First-principles data

Mo3Ir2Cu3 [R32], neutral Ir vacancy, 32-atom cell by r²SCAN -> average outward displacement of the defect's nearest neighbors -0.031 Å, maximum atomic displacement in the host lattice 0.129 Å
AlCrTi4N2 [P-6m2] by PET-OMat-S (machine-learned potential) -> elastic constant C44 34.68 GPa, Poisson's ratio from the Hill-averaged bulk and shear moduli 0.393, aggregate compressional wave velocity V_P 6.687 km s⁻¹, speed of sound (shear waves, polycrystal) 2.811 km s⁻¹, elastic Debye temperature θ_D 403.8 K
CuNi4Pt5 [P4/mmm] by EAM (force field) -> elastic constant C44 86.63 GPa, Poisson's ratio from the Hill-averaged bulk and shear moduli 0.377, aggregate compressional wave velocity V_P 4.136 km s⁻¹, speed of sound (shear waves, polycrystal) 1.838 km s⁻¹, elastic Debye temperature θ_D 265.0 K
Co6V7, (10-11) surface slab, about 8 Å thick, with Rh for the outermost Co by BEEF-vdW (remark: doubtful: the cells may differ in a second way, such as a distortion that only some of them made, so their differences needn't come from the stated change) -> net magnetic moment μ 0.25 μB/atom
Bi2RuNaO6 [R3], neutral sodium self-interstitial, 30-atom cell, from the pure elements by r²SCAN -> formation enthalpy -0.53 eV
Ga7PSb6 [P1], neutral vacancy on the antimony sublattice (site 1 of 6), 28-atom cell, from the pure elements by LAK (remark: doubtful: it includes the strain energy of another functional's geometry) -> formation enthalpy 2.73 eV
CuNi2Co7 [P3m1], substitutional ruthenium on the cobalt site (site 4 of 7), 4.76% Ru by GGA-PBEsol -> density of electronic states g(E) within roughly 0.4 eV on either side of the Fermi level 1.024 states/eV per atom, spin polarization ratio near the Fermi energy -46.33 %, total spin moment per cell 35.56 μ_B, largest atomic spin magnetic moment 1.681 μ_B
Zn2EuSb2 [P-3m1], substitutional gallium on the zinc site, under -2% of biaxial strain in the (0001) plane (on the ordered crystal's own axes), 1 in 12 by GGA-PBEsol -> density of electronic states g(E) within roughly 0.4 eV on either side of the Fermi level 1.042 states/eV per atom, spin polarization ratio near the Fermi energy 86.28 %, total spin moment per cell 42.14 μ_B, largest atomic spin magnetic moment 6.808 μ_B
Sc2Ir3Zn [P-3m1] by GGA-PBEsol -> density of electronic states g(E) within roughly 0.2 eV on either side of the Fermi level 0.318 states/eV per atom, isotropic shear modulus μ (Hill approximation) 78.38 GPa, polycrystalline Young's modulus (Hill) 207.3 GPa, elastic constant C11 314.5 GPa, elastic constant C12 141.8 GPa, elastic constant C13 128.0 GPa
Zr3Fe2Si4 [C2/m] by OFR2 -> density of electronic states g(E) within roughly 0.2 eV on either side of the Fermi level 0.504 states/eV per atom
Sn2Pb3SeTe4 [I4/mmm], (110) surface, 12.6 Å film by HSE -> surface energy per unit area 0.12 J m⁻²
SnNbHf2S8 [P2/m], substitutional arsenic on the sulfur site (next to 1 Hf and 2 Sn), 1 in 16 by mBEEF -> density of electronic states g(E) within roughly 0.4 eV on either side of the Fermi level 0.196 states/eV per atom